Computed values

B1WC run on Tl4InP3S3 (space group No. 25) (remark: doubtful: it includes the strain energy of another functional's geometry) finished: mixing energy relative to In5P3S3 and Tl5P3S3 in the Pmm2 structure = 8.808 meV atom⁻¹